Zn₉Cu₂Ca [I4₁/amd] / r2SCAN / volume 15.0 Å³ per atom
CaTaO2N [Pna21] / HSE06 / volume 12.3 Å³ per atom